Simulation summary

r2SCAN+rVV10 gives lead substituting for antimony in Nb₃Sb₂Te₅ [I-43m, cubic] (1 in every 8 substituted) a substitutional energy of 1.0 eV.
PBEsol gives the (1 0 0) surface plane of Ti₆Ni₂N [C2/m, monoclinic] (d_slab = 15.1 Å) an electronic density of states near the Fermi level (within about 0.2 eV) of 1.120 states/eV per atom.
r2SCAN predicts that Co substituting for Ir (site 2 of 2) in RuIr3 [I4/mmm] (1 in 24) (remark: doubtful) has a substitutional energy of 0.3 eV.
MS-PBEl gives a neutral platinum monovacancy (next to 4 Pt and 8 Rh) in Rh₂Pt₃ [I4/mmm, tetragonal] (45-atom host supercell, Rh-rich regime) (remark: doubtful: it includes the strain energy of another functional's geometry) a formation enthalpy of 1.5 eV.
r2SCANh predicts that sulfur substituting for oxygen (site 2 of 2) in NaHgPO₄ [Cmcm, orthorhombic] (1 in every 16 substituted) has a calculated widest band gap in the vicinity of the Fermi level of 2.056 eV and a calculated highest occupied to lowest unoccupied eigenvalue gap of 2.056 eV.
AM05 predicts that Co2NiAg [P4mm] has an electronic density of states near the Fermi level (within about 0.2 eV) of 1.008 states/eV per atom, an average Fermi velocity of 2.931 10⁵ m/s, a spin polarisation in the vicinity of the Fermi level of -65.60 % and a largest local magnetic moment (spin contribution) of 1.599 Bohr magnetons.
HSE06 gives the (11-20) surface plane of Pb₃SnO₆ [R-3, rhombohedral] (d_slab = 8.9 Å) (remark: doubtful: the cells may differ in a second way, such as a distortion that only some of them made, so their differences needn't come from the stated change) a surface energy σ of 0.7 J/m^2.
r2SCAN predicts that a neutral aluminum monovacancy in La₃TiAl₂O₉ [Cmmm, orthorhombic] (30-atom supercell) has an average outward breathing displacement of the defect's nearest neighbours of 0.143 Å and a largest host-atom relaxation distance of 0.341 Å.
PBEsol predicts that Fe2Pt [Pnma] has an electronic density of states near the Fermi level (within about 0.4 eV) of 1.031 states/eV per atom, a spin polarisation in the vicinity of the Fermi level of -29.96 % and a largest local magnetic moment (spin contribution) of 2.742 Bohr magnetons.
HSE06 gives the (0 1 0) surface plane of NbVO₅ [P2₁/m, monoclinic] (d_slab = 3.7 Å) a surface energy σ of 0.5 J/m^2.
PBEsol+DMFT predicts that La2CrAl3 [P63/mmc] has a maximum dynamically screened moment of a d shell in the paramagnetic state of 4.038 Bohr magnetons and a max. d-shell μ_inst of 4.179 Bohr magnetons.
r2SCAN predicts that Ti₂Pt₂S₅O₃ [Cm, monoclinic] has a density of 6.189 g/cm³, a mean nearest-neighbor separation of 2.079 Å, a unit-cell edge length a of 9.584 Å, a lattice parameter b of 7.684 Å, a c lattice constant of 6.957 Å and a lattice parameter β (conventional cell) of 133.4 degrees.